First-principles data

formula	symmetry	case	functional	result
cubic GaCuAuMg	F-43m, No. 216	-	HSE12s	lowest optical phonon at the zone centre (negative if imaginary) 80.32 cm⁻¹
Zn6Se5S	P31m	-	r²SCAN	density 5.106 g/cm³; mean distance to the nearest neighbour 2.405 Å; lattice constant a 6.871 Å; lattice constant c 6.516 Å; mean distance from S to its 4 nearest neighbours 2.349 Å; mean distance from Se to its 4 nearest neighbours 2.452 Å
tetragonal Ge5C3	I-42m, No. 121	on the lattice of Si5C3	r²SCAN	mean distance to the nearest neighbour 1.964 Å; mean distance from the Ge site to its first shell of neighbours 2.014 Å
NiAuAl2	R3m	-	PET-OMat-S (machine-learned potential)	shear modulus (Hill average) 27.48 GPa; Young's modulus (Hill average) 76.52 GPa; elastic constant C11 132.7 GPa; elastic constant C12 107.8 GPa; elastic constant C13 95.35 GPa; elastic constant C33 223.6 GPa
tetragonal AuNiAg4	P4/mmm, No. 123	on the lattice of Rh4NiAu	HSE06	lowest optical phonon at the zone centre (negative if imaginary) 74.92 cm⁻¹
orthorhombic RuPdCaSiGe	C222_1, No. 20	-	HSE06	volume 17.4 Å³ per atom
Al4GeSb2Te	I-42m	-	GGA-PBEsol	formation energy -0.13 eV per atom
hexagonal Sc2Se	P6_3mc, No. 186	-	GGA-PBEsol	density of states within about 0.2 eV of the Fermi level 1.013 states/eV per atom
B19 PtMo	-	-1% uniaxial strain along [001]	r²SCAN	longest distance from Mo to its first shell of neighbours 2.811 Å; mean transverse strain 0.251 %
LiBiF6	P312	-	HSE06	calculated band gap 5.29 eV
orthorhombic RhB2	Pmmn, No. 59	-	GGA-PBEsol	volume 9.1 Å³ per atom
monoclinic PbSn3Cl8	Cm, No. 8	-	r²SCAN	volume 30.1 Å³ per atom